Calculated properties

- Ti in the core of the Σ5 (001) CSL twist boundary in bcc Mo, substituted for Mo, areal solute concentration 1.01 atoms/nm²: r2SCAN meta-GGA (remark: the solute's site lies off the boundary plane) minimum Ti–Mo separation 2.70 angstrom, Bader charge of the Ti solute 1.23 e, GB expansion along the plane normal, referenced to the clean GB 0.01 angstrom